formula & system & theory & remark & result \\
\hline
a-SiO$_{2}$ (4.1 OH/nm²) & etch step (*O)3SiF + HF(g) + MeOH(g) → (*O)2SiF2 + *OH + CH3OH(g) (HF breaking the Si-O back bond, with MeOH as the proton's relay), at the Si that starts bonded to F at 1.58, O at 1.60, O at 1.61 and O at 1.63 Å, whose 1.63 Å bond breaks, 1.45 nm² cell & HSE06-D3(BJ)//r²SCAN+rVV10 & one patch of a glass that a learned potential made; one site of one small amorphous model; the reference surface relaxed to a lower form; the surface is metastable, as it has a lower form & calculated HOMO–LUMO gap of the thin slab before the step, including surface states 7.35 eV; HOMO level of the slab before the etch step (E$_{vac}$ = 0) -9.27 eV; vacuum-aligned LUMO level of the starting slab -1.92 eV; calculated gap between the highest occupied and lowest unoccupied levels of the thin slab, surface states included, after the step and loss of any gaseous product 7.46 eV; vacuum-referenced energy of the slab's highest occupied state after reaction and desorption of any volatile product -9.34 eV; E$_{LUMO}$ − E$_{vac}$ of the slab (after the step, any gaseous product desorbed) -1.88 eV \\
Si(100)-(2×1) with a monolayer of hydrogen (one H on every dimerized Si) & reaction Si-H* + AlMe3 → Si-Me* + AlHMe2 (ligand's swap with surface hydrogen), 1.18 nm² cell & r²SCAN+rVV10 & its k-points omit Γ, so the gap may be too wide & calculated HOMO–LUMO gap of the thin slab before reaction (including surface states) 1.69 eV; calculated thin-slab band gap with surface states for the activated complex 1.66 eV; calculated E$_{gap}$ (thin slab, incl. surface states, after reaction, any gas product removed) 1.68 eV \\
H-Ge(111) surface with each top Ge atom singly terminated & etch step (*Ge)SiCl3 + HF(g) + H2O(g) → *GeH + H2O(g) + SiCl3F(g) (HF breaking the last Si-Ge back bond, with H2O as the proton's relay), 1.25 nm² cell & r²SCAN+rVV10 & its k-points omit Γ, so the gap may be too wide & calculated HOMO–LUMO gap of the thin slab before the step, including surface states 1.49 eV; calculated gap between the highest occupied and lowest unoccupied levels of the thin slab, surface states included, after the step and loss of any gaseous product 1.49 eV \\